Simulation summary

According to r2SCAN+U, the (11-1) surface of CaNiH$_3$BP$_2$O$_{10}$ [C2/c, #15] (O-terminated, with H (out of HO) and BO$_2$ beneath, from the bulk band edges) has a CBM depth below vacuum of 2.16 eV.